DFT results

HSE06+D3(BJ) gives monoclinic C5H12N2S (P2_1/c) (under 0.5 GPa) (remark: doubtful: the cell isn't fully relaxed) a softest optical mode frequency at q = 0 (negative if unstable) of 41.58 cm-1.